Calculated properties

PBEsol predicts that CoCu (Pmm2, #25) (-1.5% biaxial strain in the (001) plane) has an average DOS within approximately ±0.2 eV of the Fermi level of 1.055 states/eV per atom, a spin polarization ratio near the Fermi energy of -69.03 %, a highest spin moment of any atom of 1.562 Bohr magnetons and an average in-plane stress (σxx + σyy)/2 (tensile > 0) of -5.519 GPa.